Simulation summary

We ran DFT-PBEsol on TiO2:Al (rutile, 2 Al_Ti + 1 V_O in 16 f.u.) (lowest arrangement found, (100) film at -1% biaxial strain, space group Cm, the ideal rutile cell's axes) (remark: the same calculation in r2SCAN+rVV10 missed its lab check; the rutile cell can't hold a distortion that may lower it; the cell is polar, so this may be a frozen ferroelectric's response; r2SCAN+rVV10 missed a lab check of how strain shifts anatase's soft mode; undoped rutile TiO2 comes out much too soft) and found that its frequency of the soft mode polarized along a is 66 1/cm, its b-axis soft-mode frequency is 66 1/cm, its soft-mode frequency ωs in the c direction is 28 1/cm, its soft-mode fraction of the ionic dielectric tensor component ε_ion,aa is 0.61, its soft-mode dielectric strength normalised to the sum over all polar phonons (E ∥ b) is 0.56 and its soft-mode dielectric strength normalised to the sum over all polar phonons (E ∥ c) is 0.93.
When TiO2 (rutile) ((100) film strained 25% of the way to the lattice of RhO2, space group Pnnm, the ideal rutile cell's axes) is calculated with r2SCAN+rVV10 (remark: this method missed its lab check; functionals disagree on whether it's polar; r2SCAN+rVV10 missed a lab check of how strain shifts anatase's soft mode; undoped rutile TiO2 comes out much too soft), the frequency of the soft mode polarized along a is 96 1/cm, the b-axis soft-mode frequency is 99 1/cm, the soft-mode frequency ωs in the c direction is 69 1/cm, the soft-mode fraction of the ionic dielectric tensor component ε_ion,aa is 0.99, the soft-mode dielectric strength normalised to the sum over all polar phonons (E ∥ b) is 0.99 and the soft-mode dielectric strength normalised to the sum over all polar phonons (E ∥ c) is 1.
When TiO2:Sr (rutile, 1 Sr_Ti + 1 V_O in 16 f.u.) (space group Cm, lowest-energy configuration sampled, fully relaxed at zero pressure, a ≤ b in the parent rutile frame) is calculated with DFT (LDA) (remark: the same calculation in r2SCAN+rVV10 missed its lab check; the rutile cell is partly reconstructed; the rutile cell can't hold a distortion that may lower it; the cell is polar, so this may be a frozen ferroelectric's response; undoped rutile TiO2 comes out much too soft), the frequency of the soft mode polarized along a is 68 1/cm, the b-axis soft-mode frequency is 68 1/cm, the soft-mode frequency ωs in the c direction is 67 1/cm, the soft-mode fraction of the ionic dielectric tensor component ε_ion,aa is 0.16, the soft-mode dielectric strength normalised to the sum over all polar phonons (E ∥ b) is 0.16 and the soft-mode dielectric strength normalised to the sum over all polar phonons (E ∥ c) is 0.45.
When perovskite CaTiO3 with 3 Zr for Ti in 8 formula units (one quasi-random cell, stress-free, space group P1, pseudocubic axes a ≤ b ≤ c) is calculated with DFT (LDA) (remark: the same calculation in r2SCAN+rVV10 missed its lab check; the cell is polar, so this may be a frozen ferroelectric's response), the frequency of the soft mode polarized along a is 75 1/cm, the b-axis soft-mode frequency is 89 1/cm, the soft-mode frequency ωs in the c direction is 205 1/cm, the soft-mode fraction of the ionic dielectric tensor component ε_ion,aa is 0.11, the soft-mode dielectric strength normalised to the sum over all polar phonons (E ∥ b) is 0.44 and the soft-mode dielectric strength normalised to the sum over all polar phonons (E ∥ c) is 0.12.
We ran DFT-PBEsol on a rutile-based superlattice of TiO2 and GeO2 layered parallel to the (110) plane (2 and 1 cation planes in turn, stress-free, space group Cmmm, the ideal rutile cell's axes a ≤ b) (remark: the same calculation in r2SCAN+rVV10 missed its lab check; undoped rutile TiO2 comes out much too soft) and found that its frequency of the soft mode polarized along a is 85 1/cm, its b-axis soft-mode frequency is 85 1/cm, its soft-mode frequency ωs in the c direction is 48 1/cm, its soft-mode fraction of the ionic dielectric tensor component ε_ion,aa is 0.17, its soft-mode dielectric strength normalised to the sum over all polar phonons (E ∥ b) is 0.17 and its soft-mode dielectric strength normalised to the sum over all polar phonons (E ∥ c) is 0.83.
When SrTiO3 (perovskite, 8 f.u. cell, 4 Ca in place of Sr) (Pmm2 structure, single quasi-random cell, no applied stress, pseudo-cubic axes a, b, c from shortest to longest) is calculated with DFT (LDA) (remark: the same calculation in r2SCAN+rVV10 missed its lab check; the perovskite cell's tilts and polarity may come from its cation order; the cell is polar, so this may be a frozen ferroelectric's response; omits the quantum motion that keeps real SrTiO3 non-polar), the frequency of the soft mode polarized along a is 106 1/cm, the b-axis soft-mode frequency is 39 1/cm, the soft-mode frequency ωs in the c direction is 64 1/cm, the soft-mode fraction of the ionic dielectric tensor component ε_ion,aa is 0.19, the soft-mode dielectric strength normalised to the sum over all polar phonons (E ∥ b) is 0.80 and the soft-mode dielectric strength normalised to the sum over all polar phonons (E ∥ c) is 0.13.
We ran DFT-PBEsol on anatase TiO2 with 1 Be for Ti and 2 F for O in 16 formula units (lowest arrangement found, stress-free, space group P1, the ideal anatase cell's axes a ≤ b) (remark: the same calculation in r2SCAN+rVV10 missed its lab check; the cell is polar, so this may be a frozen ferroelectric's response) and found that its frequency of the soft mode polarized along a is 229 1/cm, its b-axis soft-mode frequency is 248 1/cm, its soft-mode frequency ωs in the c direction is 313 1/cm, its soft-mode fraction of the ionic dielectric tensor component ε_ion,aa is 0.15, its soft-mode dielectric strength normalised to the sum over all polar phonons (E ∥ b) is 0.19 and its soft-mode dielectric strength normalised to the sum over all polar phonons (E ∥ c) is 0.12.
When the perovskite phase of LaLuO3 ((001) film, biaxial ε∥ = 0%, SG Pnma, pc axes a ≤ b) is calculated with DFT-PBEsol (remark: the same calculation in r2SCAN+rVV10 missed its lab check; r2SCAN+rVV10 missed a lab check of how strain shifts anatase's soft mode), the frequency of the soft mode polarized along a is 127 1/cm, the b-axis soft-mode frequency is 85 1/cm, the soft-mode frequency ωs in the c direction is 127 1/cm, the soft-mode fraction of the ionic dielectric tensor component ε_ion,aa is 0.21, the soft-mode dielectric strength normalised to the sum over all polar phonons (E ∥ b) is 0.45 and the soft-mode dielectric strength normalised to the sum over all polar phonons (E ∥ c) is 0.21.